Simulation summary

We ran PET-OMat-S (machine-learned potential) on Hf3ZrPd4Ge4 (Cm) and found that its volume is 17.7 Å³ per atom.